Simulation summary

Within ωB97M-V/SMD//B3LYP-D4 with no outer waters, [CoF$_6$]³⁻(aq) (octahedral structure, 2S + 1 = 1) (remark: a species may have a lower form) is found to have a Co–F Wiberg BO of 0.35.